We ran DD-RSH-CAM on Ti on Si's site in β-Si3N4 in P63/m (remark: this charge state isn't settled) and found that its distance from the Ti atom to its nearest neighbour, N (charge +1) is 1.86 Å, its displacement of the Ti atom from the lattice site (charge +1) is 0.07 Å, its distance from the Ti atom to its nearest neighbour, N (charge 0) is 1.87 Å, its displacement of the Ti atom from the lattice site (charge 0) is 0.07 Å, its distance from the Ti atom to its nearest neighbour, N (charge -1) is 1.93 Å and its displacement of the Ti atom from the lattice site (charge -1) is 0.15 Å.